Computed values

With DFT-r2SCAN, we obtain for PtTe (R-3m, No. 166) a cohesive energy of 4.35 eV per atom.

With DFT-r2SCAN, we obtain for BiTeCl (P63mc) a cohesive energy of 2.65 eV per atom.

With DFT-r2SCAN, we obtain for Na2In2GeS6 (Cc, No. 9) a cohesive energy of 3.51 eV per atom.

With r²SCAN+rVV10, we obtain for spinel cadmium chromite (Fd-3m, No. 227) a cohesive energy of 5.06 eV per atom.

With r²SCAN+rVV10, we obtain for Tl3CuNb2Se12 (P21/c) a cohesive energy of 3.70 eV per atom.

Calculations on In4(P2S6)3 (P2_1/c, No. 14) with DFT-r2SCAN yield a cohesive energy of 3.46 eV per atom.

With DFT-r2SCAN, we obtain for lithium thiogermanate (Pnma, No. 62) a cohesive energy of 3.66 eV per atom.

Calculations on β-potassium hexafluoroaluminate (I4/m, No. 87) (with r2SCAN cell and atomic positions) with diffusion Monte Carlo yield a cohesive energy of 4.59 eV per atom.

Calculations on LaNiC2 (Amm2) with DFT-r2SCAN yield a cohesive energy of 6.30 eV per atom.

With r²SCAN+rVV10, we obtain for Rb2AgVS4 (Fddd) a cohesive energy of 3.88 eV per atom.

Calculations on hexagonal niobium disilicide with r²SCAN+rVV10 yield a cohesive energy of 6.03 eV per atom.

With r²SCAN+rVV10, we obtain for olivine-type beryllium aluminate a cohesive energy of 6.54 eV per atom.